Computed values

r²SCAN+rVV10 gives AlN (10-10) slab with every top Al bonded to one OH and every top N to one H, plus 6.5 adsorbed HCl per nm² (0.93 nm² cell) (remark: a rebuilt layer, which a real surface needn't reach; the starting surface has a lower form) a post-modification mean Bader charge of surface Al bound to 1 added Cl of 2.52 e.